DFT results

Crystal	System	Method	Remark	Result
amorphous HfO2 bearing 6.7 fluorine atoms per square nanometer	tricarbonyl(trimethylenemethane)ruthenium adsorbed, 1.19 nm² cell	transition-state theory on rev-vdW-DF2//r²SCAN+rVV10	not checked against measurements; one patch of a glass that a learned potential made; the slab has a lower form	Arrhenius desorption activation energy of the intact molecule at 250 °C 0.69 eV; log10 of the molecular desorption rate constant in s⁻¹ at 150 °C 9.4; log10 of the molecular desorption rate constant in s⁻¹ at 250 °C 11.0; log10 of the molecular desorption rate constant in s⁻¹ at 350 °C 12.1; log10 of the molecular desorption rate constant in s⁻¹ at 450 °C 12.8
clean Ru(0001)	reaction Ru(tmm)(CO)3 → Ru(tmm)(CO)3* (between the inhibitors; Ru(tmm)(CO)3 = tricarbonyl(trimethylenemethane)ruthenium) at a full inhibitor layer of (dimethylamino)dimethyl(octyl)silane (bound by SiMe2(nOct)(NMe2) → SiC12H28N* + ½ H2; 1.9 per nm²), less one molecule per cell,, 1.57 nm² cell, gas at 10 Pa	transition-state theory on rev-vdW-DF2//r²SCAN+rVV10	not checked against measurements; from a constrained structure, not a true saddle; the reference layer relaxed to a lower form; the top may be a constrained point on the way into the layer; with estimated vibrations	lg(r_net / s⁻¹) per site, competing pathways excluded, T = 150 °C 1.0; lg(r_net / s⁻¹) per site, competing pathways excluded, T = 250 °C 0.7; lg(r_net / s⁻¹) per site, competing pathways excluded, T = 350 °C 0.4
bare cubic TaN(100), distorted	reaction BuSH → SBu* + H* (by S-H scission, with the H going to the surface's N; BuSH = butanethiol), 1.54 nm² cell	rev-vdW-DF2//r²SCAN+rVV10	not checked against measurements; a structure isn't fully relaxed; its electronic state is in doubt; the ideal slab's distortion is peculiar to this cell	final-state energy with products adsorbed, relative to reactants at infinite separation -1.25 eV
bare TiN(100)	reaction C4H12NSi* → CH3* + C3H9NSi* at a full inhibitor layer of bis(dimethylamino)dimethylsilane (bound by SiMe2(NMe2)2 → SiC4H12N* + C2H6N*; 1.1 per nm²), 1.78 nm² cell	RPBE//r²SCAN+rVV10	r2SCAN+rVV10 missed its lab check on layers' densities and losses	E_a 1.90 eV
a-SiO2 with a surface OH coverage of 4.1 per nm²	reaction O-H* + NiCp2 → O-Ni(C5H5)* + CpH (NiCp2 = bis(cyclopentadienyl)nickel) at a full inhibitor layer of (dimethylamino)trimethylsilane (bound by SiMe3(NMe2) + H* → SiC3H9* + C2H7N; 2.8 per nm²), 1.45 nm² cell	r²SCAN+rVV10	one patch of a glass that a learned potential made; the slab has a lower form	q_B(reacting O, TS) from Bader charge analysis -1.46 e; q_B(reacting H, TS) from Bader charge analysis 0.46 e; q_B(reacting Ni, TS) from Bader charge analysis 0.93 e; q_B(reacting C, TS) from Bader charge analysis -0.20 e
a-Al2O3 with a surface OH coverage of 7.2 per nm²	reaction [C8H11O2Si]* + Mo(CO)6 → [C8H11O2Si]Mo(CO)5* + CO at a full inhibitor layer of trimethoxy(phenyl)silane (bound by SiPh(OMe)3 + H* → SiC8H11O2* + CH4O; 1.8 per nm²), 1.11 nm² cell, gas at 10 Pa	transition-state theory on rev-vdW-DF2//r²SCAN+rVV10	not checked against measurements; one patch of a glass that a learned potential made; the slab has a lower form; with estimated vibrations	lg(r_net / s⁻¹) per site, competing pathways excluded, T = 150 °C -11.1; lg(r_net / s⁻¹) per site, competing pathways excluded, T = 250 °C -8.9; lg(r_net / s⁻¹) per site, competing pathways excluded, T = 350 °C -7.4
W-terminated WC(0001), bare	HfCl4 adsorbed on a full inhibitor layer of (dimethylamino)trimethylsilane (bound by SiMe3(NMe2) → SiC4H12N* + CH3*; 1.1 per nm²), 0.88 nm² cell	transition-state theory on optB88-vdW//r²SCAN+rVV10	not checked against measurements; with estimated vibrations	Arrhenius desorption activation energy of the intact molecule at 250 °C 1.72 eV; log10 of the molecular desorption rate constant in s⁻¹ at 150 °C -3.0; log10 of the molecular desorption rate constant in s⁻¹ at 250 °C 1.0; log10 of the molecular desorption rate constant in s⁻¹ at 350 °C 3.6
bare W(110)	reaction HfCl4 → HfCl3* + Cl* at a full inhibitor layer of butanethiol (bound by BuSH → C4H9S* + ½ H2; 6.1 per nm²), 1.48 nm² cell, gas at 10 Pa	transition-state theory on r²SCAN+rVV10	not checked against measurements; from a constrained structure, not a true saddle; the final products' energy is unknown; the top may be a constrained point on the way into the layer; with estimated vibrations	lg(r_net / s⁻¹) per site, competing pathways excluded, T = 150 °C -42.5; lg(r_net / s⁻¹) per site, competing pathways excluded, T = 250 °C -34.6; lg(r_net / s⁻¹) per site, competing pathways excluded, T = 350 °C -29.2
clean Cu(111)	reaction [C8H20NSi]* + Ru(EtCp)2 → EtCp* + [C8H20NSi]Ru(EtCp)* (Ru(EtCp)2 = bis(ethylcyclopentadienyl)ruthenium) at a full inhibitor layer of butyl(dimethylamino)dimethylsilane (bound by SiMe2(nBu)(NMe2) → SiC8H20N* + ½ H2; 1.3 per nm²), 1.48 nm² cell	rev-vdW-DF2//r²SCAN+rVV10	not checked against measurements	final-state energy with products adsorbed, relative to reactants at infinite separation 1.78 eV
hydrogen-passivated Si0.5Ge0.5(100)-(2×1) surface with a single H on every dimer atom	reaction Ge-H* + HfCp(NMe2)3 → Ge-Hf(C5H5)(NMe2)2* + HNMe2 (HfCp(NMe2)3 = (cyclopentadienyl)tris(dimethylamido)hafnium), 1.22 nm² cell, gas at 10 Pa	transition-state theory on HSE06-D3(BJ)//r²SCAN+rVV10	r2SCAN+rVV10 missed its lab check on sticking probabilities; one random arrangement of the alloy	Arrhenius activation energy of the reaction from the adsorbed state at 250 °C 0.30 eV; log10(k/s⁻¹) from the adsorbed state at 250 °C 9.7; log10 of the backward rate constant (s⁻¹) at 250 °C 9.7; log10 of the reaction probability per surface collision at 250 °C -2.3
model Ru native oxide: disordered RuO2 overlayer on Ru(0001), 3.8 OH per nm²	reaction Ru(chd)(CO)3 → RuC9H8O3* (in which its C bonds to the surface's O; Ru(chd)(CO)3 = tricarbonyl(1,3-cyclohexadiene)ruthenium), 1.57 nm² cell	RPBE//r²SCAN+rVV10	r2SCAN+rVV10 missed its lab check on barriers; a lower, reacted state exists; its electronic state is in doubt; one patch of a glass that a learned potential made	E_a from the adsorbed state 0.45 eV
a-Si3N4 surface bearing 4.3 NH2 groups and 4.3 NH groups per nm²	reaction NH2* + OctPO3H2 → C8H18O3P* + NH3 (OctPO3H2 = octylphosphonic acid), 2.33 nm² cell, gas at 10 Pa	transition-state theory on optB88-vdW//r²SCAN+rVV10	not checked against measurements; its edge-sharing tetrahedra may be unusually reactive; one patch of a glass that a learned potential made; other bonds change too; the slab has a lower form	log10 of the desorption rate constant of the gaseous product in s⁻¹ at 250 °C 10.5
bare C54-TiSi2(001)	reaction C4H7O* → C3H7* + CO* at a full inhibitor layer of butanal (bound by butanal → C4H7O* + H*; 3.8 per nm²), 1.57 nm² cell	transition-state theory on r²SCAN+rVV10	this method missed its lab check on layers' densities and losses; the product can fall back, so it assumes a further step that takes 1 s; the products may lie far above their lowest places; the slab has a lower form; with estimated vibrations	lg(r_net / s⁻¹) per site, competing pathways excluded, T = 150 °C -14.4; lg(r_net / s⁻¹) per site, competing pathways excluded, T = 250 °C -11.6; lg(r_net / s⁻¹) per site, competing pathways excluded, T = 350 °C -9.7; lg(r_net / s⁻¹) per site, competing pathways excluded, T = 450 °C -8.4
amorphous MoO3 with an OH density of 4.1 nm⁻², as a model of native Mo oxide	reaction O-H* + MoCl5 → O-MoCl4* + HCl at a full inhibitor layer of bis(dimethylamino)dimethylsilane (bound by SiMe2(NMe2)2 + H* → SiC4H12N* + C2H7N; 2.0 per nm²), 1.46 nm² cell	r²SCAN+rVV10	not checked against measurements; one patch of a glass that a learned potential made	final-state energy with products adsorbed, relative to reactants at infinite separation -0.61 eV; reaction energy to the fully separated products, referenced to the separated reactants -0.29 eV
Mo(110), with half a layer of O in threefold hollows (2×1)	reaction Ru(tmm)(CO)3 → RuC6H6O2* + CO* (Ru(tmm)(CO)3 = tricarbonyl(trimethylenemethane)ruthenium) at a full inhibitor layer of butanethiol (bound by BuSH → C4H9S* + ½ H2; 5.0 per nm²), 1.82 nm² cell, gas at 10 Pa	transition-state theory on optB88-vdW//r²SCAN+rVV10	not checked against measurements; a structure isn't fully relaxed; from a constrained structure, not a true saddle; the final products' energy is unknown; with estimated vibrations	lg(r_net / s⁻¹) per site, competing pathways excluded, T = 150 °C -40.3; lg(r_net / s⁻¹) per site, competing pathways excluded, T = 250 °C -32.8; lg(r_net / s⁻¹) per site, competing pathways excluded, T = 350 °C -27.7
hydroxylated hexagonal La2O3(0001), with 10.0 OH per nm²	reaction Ru(tmm)(CO)3 → RuC7H6O3* (in which the surface's O-H bond parts; Ru(tmm)(CO)3 = tricarbonyl(trimethylenemethane)ruthenium) at a full inhibitor layer of butanethiol (bound by BuSH + OH* → C4H9S* + H2O; 5.8 per nm²), less one molecule per cell,, 1.20 nm² cell, gas at 10 Pa	transition-state theory on r²SCAN+rVV10	not checked against measurements; a higher saddle may lie on the way; an unconfirmed saddle; other bonds change too; the slab has a lower form; the surface has many forms, and lower ones may exist; with estimated vibrations	log10 of the backward rate constant (s⁻¹) at 250 °C 11.2